| Compound | Case | Functional | Remark | ⁶⁷Zn isotropic hyperfine parameter A_iso [MHz] | ⁶⁷Zn hyperfine principal value (smallest in magnitude) [MHz] | ⁶⁷Zn hyperfine tensor eigenvalue of second-largest magnitude [MHz] | Largest-magnitude principal value of the ⁶⁷Zn hyperfine tensor [MHz] |
|---|---|---|---|---|---|---|---|
| a-InGaZnO (In:Ga:Zn = 1:3:6) | Zn atom (neighbours O at 1.94, 1.96 and 2.10 Å; nearest metal In at 2.94 Å; 4.8 Å from the defect) with the most spin in its sphere at an O vacancy holding one H (charge 0; as H on metal; the missing O was bonded to 1 In and 2 Zn; nearest metals Zn at 1.8 Å, In at 2.2 Å, Zn at 2.5 Å, Zn at 2.8 Å and Zn at 3.0 Å) | HSE06 on r²SCAN geometries | not checked against measurements; a learned potential made the glass; it may ionize in a larger cell; the isotropic part lacks core polarization; this form is never the stable one in HSE06 | 330 | 320 | 321 | 348 |